First-principles data

compound  system  functional  work function [eV]
Z-phase CrNNb(110) surface  10.6 Å thick layer  DFT (LDA)  4.10